{"compound": "2H-phase MoTe2 (P63/mmc) with 1% I-for-Te substitution (dopant concentration 2.6×10²⁰ cm⁻³)", "system": "bulk layered compound, periodic impurities in the neutral charge state, lattice vectors from r2SCAN+rVV10 before doping, SOC off", "method": "TASK on r2SCAN+rVV10 geometries", "remark": "not checked against measurements", "shift of the valence band edge on doping (aligned at the host's cores) [eV]": -0.010, "spectral weight kept by the valence band edge [%]": 99, "share of the valence band edge on I [%]": 0.1, "spin splitting of the valence band edge (minority minus majority) [eV]": 0.011, "shift of the conduction band edge on doping (aligned at the host's cores) [eV]": -0.027, "spectral weight kept by the conduction band edge [%]": 93}
{"compound": "α-Ga2O3 (R-3c) doped with H on 2.08% of the O sites (1.3×10²¹ cm⁻³)", "system": "periodic neutral impurities, r2SCAN lattice of the undoped host, spin-orbit coupling neglected", "method": "TASK on r2SCAN geometries", "remark": "not checked against measurements", "shift of the valence band edge on doping (aligned at the host's cores) [eV]": -0.039, "spectral weight kept by the valence band edge [%]": 93, "share of the valence band edge on H [%]": 0.1, "shift of the conduction band edge on doping (aligned at the host's cores) [eV]": 0.104, "spectral weight kept by the conduction band edge [%]": 95, "share of the conduction band edge on H [%]": 1.1}
{"compound": "MgZnO2:Ga (space group Pmc2₁) with Ga substituting 6.25% of Zn, [Ga_Zn] = 1.3×10²¹ cm⁻³", "system": "atomically ordered alloy, neutral dopants on a regular lattice, r2SCAN cell of the dopant-free crystal, SOC off", "method": "r2SCAN", "remark": "not checked against measurements", "shift of the valence band edge on doping (aligned at the host's cores) [eV]": -0.039, "spectral weight kept by the valence band edge [%]": 91, "share of the valence band edge on Ga [%]": 0.1, "shift of the conduction band edge on doping (aligned at the host's cores) [eV]": -0.120, "spectral weight kept by the conduction band edge [%]": 99, "share of the conduction band edge on Ga [%]": 3.8}
{"compound": "In2O3 in the Ia-3 structure with 1.56% substitution of In by Si (4.8×10²⁰ cm⁻³)", "system": "periodically repeated neutral dopants, site with 6 O neighbors and point symmetry -3, r2SCAN lattice constants of the pristine host, no SOC", "method": "TASK on r2SCAN geometries", "remark": "not checked against measurements; another form is close in energy, and other methods may prefer it", "shift of the valence band edge on doping (aligned at the host's cores) [eV]": 0.009, "spectral weight kept by the valence band edge [%]": 92, "share of the valence band edge on Si [%]": 0.0, "shift of the conduction band edge on doping (aligned at the host's cores) [eV]": -0.055, "spectral weight kept by the conduction band edge [%]": 99, "share of the conduction band edge on Si [%]": 0.5}
{"compound": "silicon (space group Fd-3m) substitutionally doped with titanium to 3.9×10²⁰ atoms/cm³ (0.781 atomic percent)", "system": "periodic neutral impurities, r2SCAN lattice of the undoped host, spin-orbit coupling neglected", "method": "TASK on r2SCAN geometries", "remark": "not checked against measurements", "shift of the valence band edge on doping (aligned at the host's cores) [eV]": -0.051, "spectral weight kept by the valence band edge [%]": 95, "share of the valence band edge on Ti [%]": 5.8, "shift of the conduction band edge on doping (aligned at the host's cores) [eV]": -0.088, "spectral weight kept by the conduction band edge [%]": 60, "share of the conduction band edge on Ti [%]": 48}
{"compound": "P63mc AlN containing 1.3×10²¹ cm⁻³ of Sb_N substitutional defects (2.78% of N sites)", "system": "periodic neutral impurities, r2SCAN lattice of the undoped host, spin-orbit coupling neglected", "method": "r2SCAN", "remark": "not checked against measurements", "shift of the valence band edge on doping (aligned at the host's cores) [eV]": -0.167, "spectral weight kept by the valence band edge [%]": 84, "share of the valence band edge on Sb [%]": 1.8, "shift of the conduction band edge on doping (aligned at the host's cores) [eV]": -0.087, "spectral weight kept by the conduction band edge [%]": 84, "share of the conduction band edge on Sb [%]": 0.8}
{"compound": "Si-doped cubic BN (F-43m) with 1.56% of the B sites substituted (1.3×10²¹ cm⁻³)", "system": "periodic neutral impurities, r2SCAN lattice of the undoped host, spin-orbit coupling neglected", "method": "HSE06 on r2SCAN geometries", "remark": "not checked against measurements", "shift of the valence band edge on doping (aligned at the host's cores) [eV]": -0.048, "spectral weight kept by the valence band edge [%]": 99, "share of the valence band edge on Si [%]": 0.2, "shift of the conduction band edge on doping (aligned at the host's cores) [eV]": -0.227, "spectral weight kept by the conduction band edge [%]": 98, "share of the conduction band edge on Si [%]": 6.2}
{"compound": "P-4m2 phase of InAlP2 with beryllium substituted for 6.25% of its aluminum atoms (6.8×10²⁰ dopants per cm³)", "system": "atomically ordered alloy, neutral dopants on a regular lattice, r2SCAN cell of the dopant-free crystal, SOC off", "method": "HSE06 on r2SCAN geometries", "remark": "not checked against measurements", "shift of the valence band edge on doping (aligned at the host's cores) [eV]": 0.115, "spectral weight kept by the valence band edge [%]": 99, "share of the valence band edge on Be [%]": 0.5, "shift of the conduction band edge on doping (aligned at the host's cores) [eV]": 0.068, "spectral weight kept by the conduction band edge [%]": 100, "share of the conduction band edge on Be [%]": 0.6}
{"compound": "BAs:Mg (F-43m, N_Mg = 5.7×10²⁰ cm⁻³, 1.56% of B sites)", "system": "periodic neutral impurities, r2SCAN lattice of the undoped host, spin-orbit coupling neglected", "method": "LAK on r2SCAN geometries", "remark": "not checked against measurements", "shift of the valence band edge on doping (aligned at the host's cores) [eV]": 0.199, "spectral weight kept by the valence band edge [%]": 76, "share of the valence band edge on Mg [%]": 1.9, "shift of the conduction band edge on doping (aligned at the host's cores) [eV]": 0.035, "spectral weight kept by the conduction band edge [%]": 97, "share of the conduction band edge on Mg [%]": 0.3}
{"compound": "tellurium-doped 2H-WSe2 (P63/mmc) at a doping concentration of 2.0×10²¹ cm⁻³ (6.25% of Se sites)", "system": "bulk layered compound, periodic impurities in the neutral charge state, lattice vectors from r2SCAN+rVV10 before doping, SOC off", "method": "LAK on r2SCAN+rVV10 geometries", "remark": "not checked against measurements", "shift of the valence band edge on doping (aligned at the host's cores) [eV]": 0.015, "spectral weight kept by the valence band edge [%]": 98, "share of the valence band edge on Te [%]": 1.4, "shift of the conduction band edge on doping (aligned at the host's cores) [eV]": -0.028, "spectral weight kept by the conduction band edge [%]": 98, "share of the conduction band edge on Te [%]": 4.2}